Relaxed structures from a DFT study of these cases:
- tetrakis(dimethylamido)hafnium adsorbed on a full inhibitor layer of (3-aminopropyl)triethoxysilane (bound by APTES + H* → SiC7H18NO2* + C2H6O; 1.7 per nm²) on amorphous HfO2 with 6.7 OH per nm²
- the reaction Hf(NMe2)4 → HfC8H24N4(H)* (in which the surface's O-H bond parts, with what it took from the surface in brackets; Hf(NMe2)4 = tetrakis(dimethylamido)hafnium) at a full inhibitor layer of (3-aminopropyl)triethoxysilane (bound by APTES + H* → SiC7H18NO2* + C2H6O; 1.7 per nm²) on amorphous HfO2 with 6.7 OH per nm²
- the reaction [C7H17NO2Si]H* + Hf(NMe2)4 → [C7H17NO2Si]Hf(NMe2)3* + HNMe2 (Hf(NMe2)4 = tetrakis(dimethylamido)hafnium) at a full inhibitor layer of (3-aminopropyl)triethoxysilane (bound by APTES + H* → SiC7H18NO2* + C2H6O; 1.7 per nm²) on amorphous HfO2 with 6.7 OH per nm²
- the reaction O-H* + Hf(NMe2)4 → O-Hf(NMe2)3* + HNMe2 (Hf(NMe2)4 = tetrakis(dimethylamido)hafnium) at a full inhibitor layer of (3-aminopropyl)triethoxysilane (bound by APTES + H* → SiC7H18NO2* + C2H6O; 1.7 per nm²) on amorphous HfO2 with 6.7 OH per nm²
- tetrakis(dimethylamido)hafnium adsorbed on a full inhibitor layer of (3-aminopropyl)triethoxysilane (bound by APTES + H* → SiC7H18NO2* + C2H6O; 1.7 per nm²), less one molecule per cell, on amorphous HfO2 with 6.7 OH per nm²
- the reaction Hf(NMe2)4 → HfC8H24N4(H)* (in which the surface's O-H bond parts, with what it took from the surface in brackets; Hf(NMe2)4 = tetrakis(dimethylamido)hafnium) at a full inhibitor layer of (3-aminopropyl)triethoxysilane (bound by APTES + H* → SiC7H18NO2* + C2H6O; 1.7 per nm²), less one molecule per cell, on amorphous HfO2 with 6.7 OH per nm²
- the reaction O-H* + Hf(NMe2)4 → O-Hf(NMe2)3* + HNMe2 (Hf(NMe2)4 = tetrakis(dimethylamido)hafnium) at a full inhibitor layer of (3-aminopropyl)triethoxysilane (bound by APTES + H* → SiC7H18NO2* + C2H6O; 1.7 per nm²), less one molecule per cell, on amorphous HfO2 with 6.7 OH per nm²
- the reaction [C7H17NO2Si]H* + Hf(NMe2)4 → [C7H17NO2Si]Hf(NMe2)3* + HNMe2 (Hf(NMe2)4 = tetrakis(dimethylamido)hafnium) at a full inhibitor layer of (3-aminopropyl)triethoxysilane (bound by APTES + H* → SiC7H18NO2* + C2H6O; 1.7 per nm²), less one molecule per cell, on amorphous HfO2 with 6.7 OH per nm²

They can include metastable forms and reference structures, such as a clean host or a free molecule. Learned potentials proposed many of the starting structures, and made any amorphous part.

A slab (C22H72Hf29N6O67Si2), relaxed in r2SCAN+rVV10 with the first 49 atoms held:
198
Lattice="11.0452 0 0 -0.3012 10.8186 0 0 0 35" pbc="T T F"
H 3.936 6.808 6
O 4.147 7.473 6.655
H 0.503 1.544 7.021
H 2.618 3.776 7.005
O 1.034 0.885 7.479
O 1.971 3.436 7.627
H 6.892 8.544 7.691
O 1.544 9.102 7.869
O 9.528 8.735 8.066
Hf 3.057 7.979 8.209
H 4.377 10.627 8.22
O 2.018 6.307 8.3
O 4.565 9.685 8.311
O 6.901 8.257 8.61
Hf -0.088 9.996 8.559
O 10.165 4.413 8.75
Hf 2.333 1.742 8.914
O 4.261 1.958 8.916
Hf 1.026 4.792 8.981
H 6.879 6.044 8.958
O 9.872 0.572 9.287
O 6.962 5.309 9.578
O 7.571 2.533 9.751
Hf 8.725 8.243 9.782
O 1.72 0.124 9.932
Hf 5.617 9.168 10.042
O 1.548 3.061 10.13
Hf 8.717 4.309 10.109
O 3.958 7.954 10.117
Hf 5.618 2.347 10.356
O 9.403 6.454 10.389
O 10.53 9.066 10.431
O 5.564 0.263 10.567
Hf 8.797 1.012 10.78
O 7.66 9.826 10.836
O 0.983 5.385 10.872
O 5.046 4.194 10.951
O 6.887 7.56 10.973
O 9.74 2.813 11.216
Hf 6.206 5.764 11.69
O 1.466 8.172 11.661
Hf 0.733 10.249 11.7
Hf -0.152 6.857 11.828
Hf 0.517 3.438 11.92
O 7.726 4.499 11.956
O 4.279 2.079 12.061
O 6.846 1.814 12.203
Hf 3.387 7.977 12.179
O 5.192 9.052 12.168
O 9.976 0.18 12.254
O 4.176 6.137 12.344
O 1.001 1.499 12.365
O 10.296 5.038 12.612
O 2.775 10.186 12.568
Hf 5.156 0.304 12.656
Hf 4.02 3.953 12.816
O 9.401 8.099 12.793
Hf 7.361 8.744 12.758
O 2.045 4.04 13.164
O 6.747 6.922 13.469
Hf 7.458 3.148 13.589
O 5.805 4.348 13.588
O 6.659 10.481 13.554
O 0.443 9.89 13.715
O 0.388 6.876 13.934
Hf 10.776 1.077 13.988
O 3.016 8.11 14.243
O 8.842 1.748 14.268
O -0.052 3.152 14.291
O 4.393 0.088 14.57
O 3.882 2.76 14.648
Hf 10.264 5.146 14.589
Hf 10.129 8.592 14.72
Hf 2.216 10.08 14.729
O 8.3 4.71 14.806
H 5.788 4.915 14.945
O 7.954 8.78 14.852
O 1.579 1.191 15.096
O 6.508 1.941 15.089
O 3.277 5.239 15.127
Hf 1.943 3.324 15.159
Hf 7.9 0.21 15.253
O 9.638 10.514 15.337
Hf 7.426 6.73 15.351
Hf 1.937 6.811 15.367
O 9.472 6.842 15.644
Hf 4.741 1.512 15.948
O 0.806 5.049 15.853
O 5.896 5.353 15.872
O 1.02 8.642 15.878
H 8.87 4.011 16.591
O 5.965 10.735 16.616
H 5.74 9.795 16.716
Hf 4.179 4.883 16.915
O 6.6 7.729 16.894
O 3.339 0.053 16.954
H 0.136 0.914 16.989
O 2.848 3.332 17.019
H 6.299 3.3 17.038
H 10.359 4.337 17.19
O 2.927 6.606 17.23
O 5.399 3.07 17.304
N 8.589 1.136 17.381
H 8.972 2.092 17.402
N 9.432 4.003 17.446
H 6.005 7.238 17.476
H 7.688 1.177 17.849
H 3.06 7.376 17.811
H 9.105 10.048 17.779
C 10.949 0.705 18.034
H 8.2 5.675 17.959
H 0.331 9.526 17.983
C 9.497 0.256 18.15
C 8.815 4.893 18.432
Si 2.395 10.444 18.355
C 0.547 10.445 18.548
H 0.022 1.643 18.579
O 5.122 5.692 18.607
H 2.105 2.615 18.692
H 0.985 4.569 18.726
O 2.845 8.896 18.745
H 4.858 10.599 18.727
H 7.203 3.552 18.83
H 9.601 5.427 18.981
H 8.024 7.536 19.103
H 9.201 0.237 19.206
H 7.248 9.097 19.162
H 5.763 2.06 19.345
H 4.032 3.261 19.265
H 1.515 6.631 19.282
H -0.084 3.345 19.423
C 7.959 4.097 19.401
C 0.841 3.898 19.578
H 0.338 10.213 19.601
C 4.873 0.138 19.717
O 3.437 0.523 19.653
N 1.983 2.964 19.655
H 3.156 4.747 19.705
H 0.436 7.944 19.75
C 7.467 8.209 19.762
H 8.597 3.334 19.867
C 3.255 3.681 19.897
Si 5.818 6.045 19.996
C 1.356 7.422 20.013
C 2.548 8.355 20.042
C 5.773 1.28 20.105
H 6.794 0.889 20.173
O 6.226 7.635 20.154
H 3.44 7.822 20.377
H 4.655 10.114 20.403
H 0.758 4.471 20.496
C 7.275 4.944 20.47
H 9.265 8.947 20.665
H 2.359 9.173 20.748
H 3.592 3.612 20.943
H 8.03 5.543 20.994
H 1.227 6.967 20.999
C 8.294 8.558 20.979
H 9.99 0.1 21.101
H 5.509 1.705 21.073
H 10.675 1.722 21.078
H 6.867 4.269 21.234
O 4.697 5.852 21.207
Hf 2.314 1.586 21.468
H 8.472 7.675 21.599
H 7.796 9.31 21.597
C 10.608 0.8 21.669
N 0.884 0.258 21.947
H 2.388 4.978 21.871
H 0.019 9.066 22.265
H 3.595 9.97 22.26
H 4.858 8.18 22.533
H 10.074 1.049 22.597
C 5.079 6.059 22.56
H 5.185 10.655 22.616
N 1.656 3.143 22.66
C 1.838 4.578 22.72
H 6.171 6.106 22.657
N 3.854 1.196 22.754
H 0.871 5.105 22.78
C 0.526 9.896 22.775
C 4.118 10.693 22.891
H 3.382 7.312 22.997
H 1.529 9.564 23.046
H 4.744 5.192 23.142
C 4.47 7.333 23.098
H 5.598 2.258 23.327
C 4.541 2.131 23.616
H 4.058 3.108 23.579
H 2.395 4.864 23.627
H -0.027 10.09 23.708
C 1.049 2.731 23.921
H 4.038 10.333 23.927
H 0.896 1.653 23.965
H 0.079 3.225 24.078
H 4.718 7.469 24.154
H 4.537 1.785 24.661
H 1.692 3.007 24.771

A slab (C22H72Hf29N6O67Si2), relaxed in r2SCAN+rVV10 with the first 49 atoms held:
198
Lattice="11.0452 0 0 -0.3012 10.8186 0 0 0 35" pbc="T T F"
H 3.936 6.808 6
O 4.147 7.473 6.655
H 0.503 1.544 7.021
H 2.618 3.776 7.005
O 1.034 0.885 7.479
O 1.971 3.436 7.627
H 6.892 8.544 7.691
O 1.544 9.102 7.869
O 9.528 8.735 8.066
Hf 3.057 7.979 8.209
H 4.377 10.627 8.22
O 2.018 6.307 8.3
O 4.565 9.685 8.311
O 6.901 8.257 8.61
Hf -0.088 9.996 8.559
O 10.165 4.413 8.75
Hf 2.333 1.742 8.914
O 4.261 1.958 8.916
Hf 1.026 4.792 8.981
H 6.879 6.044 8.958
O 9.872 0.572 9.287
O 6.962 5.309 9.578
O 7.571 2.533 9.751
Hf 8.725 8.243 9.782
O 1.72 0.124 9.932
Hf 5.617 9.168 10.042
O 1.548 3.061 10.13
Hf 8.717 4.309 10.109
O 3.958 7.954 10.117
Hf 5.618 2.347 10.356
O 9.403 6.454 10.389
O 10.53 9.066 10.431
O 5.564 0.263 10.567
Hf 8.797 1.012 10.78
O 7.66 9.826 10.836
O 0.983 5.385 10.872
O 5.046 4.194 10.951
O 6.887 7.56 10.973
O 9.74 2.813 11.216
Hf 6.206 5.764 11.69
O 1.466 8.172 11.661
Hf 0.733 10.249 11.7
Hf -0.152 6.857 11.828
Hf 0.517 3.438 11.92
O 7.726 4.499 11.956
O 4.279 2.079 12.061
O 6.846 1.814 12.203
Hf 3.387 7.977 12.179
O 5.192 9.052 12.168
O 9.978 0.179 12.252
O 4.177 6.138 12.345
O 1.003 1.499 12.366
O 10.292 5.036 12.608
O 2.775 10.185 12.569
Hf 5.161 0.306 12.656
Hf 4.019 3.953 12.815
O 9.401 8.099 12.795
Hf 7.36 8.736 12.761
O 2.043 4.042 13.163
O 6.748 6.918 13.474
Hf 7.455 3.152 13.589
O 5.802 4.349 13.593
O 6.663 10.478 13.553
O 0.442 9.89 13.713
O 0.393 6.869 13.927
Hf 10.774 1.076 13.985
O 3.02 8.108 14.242
O 8.84 1.749 14.261
O -0.051 3.15 14.288
O 4.397 0.086 14.571
O 3.875 2.754 14.639
Hf 10.266 5.14 14.586
Hf 10.13 8.593 14.719
Hf 2.218 10.078 14.723
O 8.303 4.709 14.817
H 5.779 4.941 14.948
O 7.95 8.773 14.859
O 1.579 1.187 15.092
O 6.5 1.939 15.082
O 3.272 5.23 15.127
Hf 7.897 0.216 15.249
Hf 1.941 3.323 15.157
O 9.633 10.513 15.333
Hf 7.445 6.731 15.366
Hf 1.938 6.806 15.362
O 9.487 6.84 15.638
Hf 4.732 1.518 15.947
O 0.803 5.043 15.856
O 5.887 5.378 15.874
O 1.019 8.637 15.871
O 5.971 10.748 16.625
H 8.811 4.121 16.678
H 5.743 9.813 16.744
O 3.339 0.046 16.949
Hf 4.178 4.878 16.919
H 0.122 0.913 16.972
O 2.863 3.312 17.015
H 6.308 3.299 17.011
O 6.732 7.686 16.99
H 10.309 4.454 17.234
O 2.936 6.612 17.216
O 5.413 3.073 17.292
N 8.591 1.18 17.357
H 8.989 2.13 17.38
N 9.399 4.092 17.514
H 6.116 7.226 17.574
H 7.689 1.241 17.822
H 3.06 7.38 17.803
H 9.057 10.073 17.766
H 0.324 9.522 17.914
C 10.938 0.7 18.016
C 9.475 0.28 18.133
H 8.237 5.788 18.131
Si 2.381 10.432 18.342
C 0.53 10.423 18.51
H 0.027 1.632 18.567
C 8.806 4.943 18.553
O 5.074 5.645 18.645
H 2.068 2.576 18.684
H 0.941 4.521 18.7
O 2.835 8.886 18.736
H 4.846 10.632 18.715
H 7.158 3.617 18.825
H 9.611 5.391 19.149
H 9.173 0.276 19.187
H 3.984 3.233 19.277
H 1.564 6.589 19.254
H 5.73 2.083 19.365
H 10.912 3.31 19.414
C 7.907 4.111 19.449
H 7.412 9.074 19.514
O 3.408 0.512 19.647
N 1.934 2.923 19.645
C 0.794 3.86 19.56
H 0.31 10.154 19.551
C 4.851 0.149 19.711
H 3.101 4.708 19.732
H 8.169 7.5 19.677
H 0.437 7.87 19.705
H 8.516 3.31 19.891
C 3.201 3.64 19.909
Si 5.752 6.011 20.038
C 1.37 7.375 19.983
C 2.533 8.343 20.031
C 5.732 1.299 20.121
O 6.142 7.608 20.131
C 7.441 8.177 20.14
H 6.756 0.916 20.204
H 3.434 7.836 20.381
H 4.643 10.115 20.383
H 0.716 4.444 20.471
C 7.199 4.909 20.543
H 2.308 9.159 20.729
H 9.769 10.634 20.946
H 10.611 1.492 20.962
H 3.53 3.553 20.957
H 1.241 6.915 20.967
H 5.447 1.715 21.088
H 7.942 5.475 21.121
O 4.603 5.815 21.226
H 6.76 4.2 21.257
Hf 2.243 1.533 21.456
C 10.583 0.568 21.555
C 7.845 8.508 21.564
H 8.868 8.886 21.604
N 0.874 0.142 21.926
H 2.294 4.89 21.906
H 7.179 9.262 21.992
H 7.792 7.615 22.193
H 0.165 8.909 22.221
H 3.605 9.97 22.218
H 9.962 0.768 22.442
N 1.498 3.058 22.638
C 4.944 5.994 22.593
H 4.792 8.127 22.589
H 5.162 10.71 22.62
C 1.682 4.493 22.714
H 0.714 5.024 22.702
H 6.034 5.995 22.73
N 3.774 1.179 22.762
C 0.559 9.784 22.76
C 4.089 10.696 22.875
H 3.278 7.298 22.997
C 4.364 7.283 23.13
H 1.565 9.542 23.105
H 4.555 5.135 23.152
H 5.452 2.327 23.368
H -0.077 9.932 23.647
C 4.406 2.123 23.655
H 3.862 3.068 23.653
H 2.173 4.774 23.661
H 0.631 1.573 23.875
C 0.799 2.648 23.852
H 10.87 3.155 23.94
H 4.005 10.309 23.903
H 4.586 7.396 24.194
H 4.428 1.742 24.687
H 1.383 2.915 24.747

A slab (C22H72Hf29N6O67Si2), relaxed in r2SCAN+rVV10 with the first 49 atoms held:
198
Lattice="11.0452 0 0 -0.3012 10.8186 0 0 0 35" pbc="T T F"
H 3.936 6.808 6
O 4.147 7.473 6.655
H 0.503 1.544 7.021
H 2.618 3.776 7.005
O 1.034 0.885 7.479
O 1.971 3.436 7.627
H 6.892 8.544 7.691
O 1.544 9.102 7.869
O 9.528 8.735 8.066
Hf 3.057 7.979 8.209
H 4.377 10.627 8.22
O 2.018 6.307 8.3
O 4.565 9.685 8.311
O 6.901 8.257 8.61
Hf -0.088 9.996 8.559
O 10.165 4.413 8.75
Hf 2.333 1.742 8.914
O 4.261 1.958 8.916
Hf 1.026 4.792 8.981
H 6.879 6.044 8.958
O 9.872 0.572 9.287
O 6.962 5.309 9.578
O 7.571 2.533 9.751
Hf 8.725 8.243 9.782
O 1.72 0.124 9.932
Hf 5.617 9.168 10.042
O 1.548 3.061 10.13
Hf 8.717 4.309 10.109
O 3.958 7.954 10.117
Hf 5.618 2.347 10.356
O 9.403 6.454 10.389
O 10.53 9.066 10.431
O 5.564 0.263 10.567
Hf 8.797 1.012 10.78
O 7.66 9.826 10.836
O 0.983 5.385 10.872
O 5.046 4.194 10.951
O 6.887 7.56 10.973
O 9.74 2.813 11.216
Hf 6.206 5.764 11.69
O 1.466 8.172 11.661
Hf 0.733 10.249 11.7
Hf -0.152 6.857 11.828
Hf 0.517 3.438 11.92
O 7.726 4.499 11.956
O 4.279 2.079 12.061
O 6.846 1.814 12.203
Hf 3.387 7.977 12.179
O 5.192 9.052 12.168
O 9.995 0.164 12.229
O 1.006 1.498 12.342
O 4.182 6.12 12.351
O 2.79 10.176 12.545
Hf 5.176 0.295 12.637
O 10.292 5.037 12.601
Hf 4.043 3.96 12.82
O 9.394 8.1 12.79
Hf 7.365 8.727 12.771
O 2.071 3.988 13.159
O 6.744 6.9 13.486
O 6.681 10.479 13.549
Hf 7.491 3.142 13.59
O 5.806 4.299 13.617
O 0.453 9.898 13.715
O 0.372 6.879 13.916
Hf 10.786 1.06 13.956
O 8.858 1.716 14.194
O -0.065 3.151 14.242
O 3.01 8.118 14.24
O 4.414 0.11 14.525
Hf 10.231 5.155 14.585
Hf 10.14 8.586 14.728
Hf 2.233 10.084 14.745
O 8.295 4.686 14.832
O 3.876 2.81 14.938
O 7.951 8.77 14.867
H 5.798 4.83 14.992
O 1.573 1.227 15.051
O 6.566 1.946 15.124
Hf 1.887 3.328 15.114
O 3.231 5.237 15.103
Hf 7.953 0.181 15.244
O 9.665 10.51 15.344
Hf 7.421 6.688 15.382
Hf 1.92 6.82 15.359
O 9.456 6.835 15.63
O 0.754 5.052 15.825
O 5.893 5.265 15.919
O 0.987 8.632 15.861
Hf 4.887 1.394 15.972
O 6.095 10.695 16.65
H 9.336 2.241 16.695
O 3.014 10.744 16.764
H 0.339 1.144 16.919
Hf 4.162 4.856 16.906
O 6.606 7.666 16.935
H 5.939 9.756 16.856
N 8.798 1.479 17.102
O 2.388 3.628 17.226
O 2.937 6.613 17.171
O 4.83 2.84 17.549
H 1.651 4.206 17.476
H 8.013 1.925 17.566
H 6.088 7.152 17.57
H 3.035 7.332 17.822
H 9.175 10.476 17.898
C 0.079 1.028 17.973
C 9.629 0.724 18.081
H 0.243 9.769 18.103
H 4.286 2.554 18.298
Si 2.457 10.505 18.268
H 0.309 1.979 18.469
H 7.233 3.824 18.491
C 0.618 10.701 18.548
O 4.912 5.615 18.612
O 2.814 8.943 18.706
H 8.293 8.278 18.855
H 9.277 0.928 19.096
H 9.441 3.377 19.235
O 3.615 0.666 19.301
H 5.646 1.008 19.278
H 7.195 2.244 19.26
H 4.895 10.126 19.293
C 7.308 3.318 19.463
H 1.682 6.589 19.454
H 0.472 7.88 19.565
H 5.925 8.204 19.574
H 0.442 10.606 19.629
C 4.945 0.288 19.709
H 1.833 3.764 19.937
C 8.022 8.557 19.875
H 7.912 9.645 19.918
C 8.702 3.516 20.045
C 1.379 7.474 20.016
C 2.491 8.497 20.04
Si 5.573 5.481 20.074
O 6.872 6.477 20.236
H 5.314 3.111 20.329
C 6.722 7.895 20.263
C 6.187 3.77 20.41
H 8.808 4.561 20.368
H 0.353 4.615 20.473
H 3.396 8.058 20.466
H 8.822 8.261 20.556
H 2.209 9.357 20.66
C 1.24 4.077 20.809
H 8.673 1.692 20.971
H 1.147 7.16 21.036
H 0.282 2.316 21.055
C 5.072 0.267 21.215
H 2.653 1.894 21.223
N 8.971 2.641 21.176
O 4.413 5.923 21.162
H 6.421 8.202 21.273
H 6.537 3.678 21.443
H 1.853 4.759 21.398
H 5.793 10.811 21.491
H 4.861 1.245 21.647
N 0.845 2.933 21.639
H 4.093 10.354 21.659
C 2.026 2.182 22.073
H 10.041 6.955 22.215
H 8.59 5.991 22.535
H 1.707 1.288 22.608
C 4.686 5.885 22.563
H 5.761 5.756 22.747
H 2.622 2.798 22.751
H 4.719 8.025 22.843
H 6.85 1.997 22.935
Hf 9.721 3.222 23.005
H 4.18 5.01 22.989
C 9.553 6.297 22.952
H 3.123 7.287 23.04
H 1.156 6.203 23.143
C 4.19 7.151 23.227
N 10.373 5.145 23.258
H 8.719 0.604 23.588
H 5.811 3.191 23.726
C 6.753 2.621 23.826
C 0.603 5.524 23.812
H 9.35 6.909 23.846
N 7.896 3.492 23.968
H 1.237 4.647 23.976
H 9.784 10.389 24.018
N 10.475 1.651 24.087
C 9.586 0.523 24.255
H 4.348 7.101 24.306
H 6.622 1.954 24.695
H 1.163 0.682 24.832
H 0.502 6.045 24.777
H 1.205 2.449 24.869
C 0.549 1.584 24.993
H 6.828 4.979 25.032
C 7.725 4.343 25.127
H 9.195 0.444 25.282
H 8.587 4.999 25.257
H 0.224 1.563 26.045
H 7.6 3.762 26.055

A slab (C20H65Hf29N5O67Si2), relaxed in r2SCAN+rVV10 with the first 49 atoms held:
188
Lattice="11.0452 0 0 -0.3012 10.8186 0 0 0 35" pbc="T T F"
H 3.936 6.808 6
O 4.147 7.473 6.655
H 0.503 1.544 7.021
H 2.618 3.776 7.005
O 1.034 0.885 7.479
O 1.971 3.436 7.627
H 6.892 8.544 7.691
O 1.544 9.102 7.869
O 9.528 8.735 8.066
Hf 3.057 7.979 8.209
H 4.377 10.627 8.22
O 2.018 6.307 8.3
O 4.565 9.685 8.311
O 6.901 8.257 8.61
Hf -0.088 9.996 8.559
O 10.165 4.413 8.75
Hf 2.333 1.742 8.914
O 4.261 1.958 8.916
Hf 1.026 4.792 8.981
H 6.879 6.044 8.958
O 9.872 0.572 9.287
O 6.962 5.309 9.578
O 7.571 2.533 9.751
Hf 8.725 8.243 9.782
O 1.72 0.124 9.932
Hf 5.617 9.168 10.042
O 1.548 3.061 10.13
Hf 8.717 4.309 10.109
O 3.958 7.954 10.117
Hf 5.618 2.347 10.356
O 9.403 6.454 10.389
O 10.53 9.066 10.431
O 5.564 0.263 10.567
Hf 8.797 1.012 10.78
O 7.66 9.826 10.836
O 0.983 5.385 10.872
O 5.046 4.194 10.951
O 6.887 7.56 10.973
O 9.74 2.813 11.216
Hf 6.206 5.764 11.69
O 1.466 8.172 11.661
Hf 0.733 10.249 11.7
Hf -0.152 6.857 11.828
Hf 0.517 3.438 11.92
O 7.726 4.499 11.956
O 4.279 2.079 12.061
O 6.846 1.814 12.203
Hf 3.387 7.977 12.179
O 5.192 9.052 12.168
O 9.994 0.164 12.23
O 1.006 1.499 12.343
O 4.181 6.119 12.35
O 2.791 10.176 12.545
Hf 5.174 0.294 12.636
O 10.291 5.037 12.6
Hf 4.042 3.96 12.818
O 9.394 8.102 12.787
Hf 7.363 8.727 12.771
O 2.069 3.992 13.162
O 6.743 6.9 13.484
Hf 7.491 3.14 13.591
O 5.805 4.296 13.615
O 6.675 10.477 13.554
O 0.454 9.899 13.716
O 0.374 6.881 13.915
Hf 10.785 1.06 13.956
O 8.855 1.713 14.2
O -0.067 3.151 14.241
O 3.009 8.121 14.241
O 4.413 0.12 14.525
Hf 10.231 5.154 14.583
Hf 10.139 8.585 14.726
Hf 2.234 10.085 14.745
O 8.297 4.682 14.832
O 3.873 2.817 14.94
O 7.951 8.768 14.864
H 5.799 4.825 14.988
O 1.573 1.229 15.052
O 6.567 1.95 15.134
Hf 1.885 3.33 15.117
O 3.233 5.248 15.108
Hf 7.952 0.177 15.247
O 9.664 10.507 15.344
Hf 7.423 6.683 15.378
Hf 1.915 6.825 15.361
O 9.457 6.833 15.626
O 0.754 5.055 15.821
O 5.894 5.259 15.915
O 0.985 8.635 15.861
Hf 4.885 1.401 15.975
H 9.288 2.255 16.731
O 6.088 10.7 16.658
O 3.018 10.734 16.762
H 0.311 1.077 16.874
Hf 4.16 4.867 16.903
O 6.612 7.662 16.926
H 5.924 9.762 16.865
N 8.783 1.459 17.115
O 2.384 3.639 17.228
O 2.93 6.623 17.179
H 1.648 4.212 17.491
H 7.972 1.86 17.574
O 4.812 2.852 17.557
H 6.092 7.147 17.558
H 9.155 4.589 17.848
H 3.039 7.327 17.841
C 0.08 0.998 17.935
H 9.15 10.484 17.969
C 9.63 0.734 18.103
H 0.24 9.734 18.085
H 6.992 3.782 18.184
H 4.214 2.56 18.264
Si 2.455 10.529 18.269
H 0.358 1.954 18.396
C 0.61 10.672 18.522
O 4.957 5.663 18.574
H 7.88 8.851 18.845
O 2.882 9.007 18.783
C 8.834 4.657 18.898
H 9.312 0.985 19.121
C 7.595 3.773 19.097
H 8.558 5.706 19.053
O 3.53 0.804 19.249
H 7.95 2.747 19.251
H 10.469 3.547 19.349
H 5.488 8.393 19.322
H 5.546 1.205 19.419
H 0.645 7.685 19.517
H 2.006 6.552 19.611
H 0.428 10.596 19.604
H 7.113 10.221 19.664
H 4.799 10.337 19.663
N 9.942 4.307 19.777
C 7.433 9.183 19.783
C 4.796 0.545 19.872
Si 5.675 5.665 20.012
H 1.708 4.271 20.125
C 1.547 7.425 20.075
C 6.255 8.294 20.102
C 2.523 8.58 20.114
H 2.151 2.554 20.243
O 6.696 6.942 20.179
C 6.712 4.153 20.292
H 6.016 3.33 20.506
H 3.443 8.274 20.621
H 8.182 9.141 20.575
H 2.1 9.423 20.673
C 2.046 3.487 20.813
H 3.047 3.792 21.15
O 4.472 5.799 21.129
H 1.259 7.144 21.091
H 5.794 8.578 21.058
H 7.327 4.258 21.196
H 8.917 6.584 21.202
C 4.715 0.785 21.362
H 9.533 1.636 21.587
H 4.414 1.812 21.577
H 9.931 7.97 21.604
H 3.989 0.115 21.827
H 5.691 0.607 21.821
Hf 10.429 4.379 21.767
H 7.805 1.856 21.913
N 1.117 3.34 21.925
C 9.442 7.08 22.03
H 1.661 1.342 22.335
C 8.812 1.934 22.355
C 4.726 5.628 22.519
H 4.997 4.582 22.718
N 10.394 6.196 22.669
H 8.664 7.426 22.729
C 1.538 2.311 22.845
N 9.093 3.272 22.835
H 5.579 6.249 22.828
H 2.643 5.373 22.973
H 3.217 7.041 23.113
H 8.875 1.193 23.166
H 2.508 2.552 23.308
C 3.481 5.997 23.291
H 0.612 7.705 23.443
H 0.803 2.187 23.643
H 7.145 3.593 23.597
C 0.03 6.827 23.769
C 8.202 3.651 23.908
H 8.405 4.674 24.228
H 0.719 6.13 24.249
H 3.636 5.857 24.363
H 10.363 7.18 24.53
H 8.314 2.99 24.78
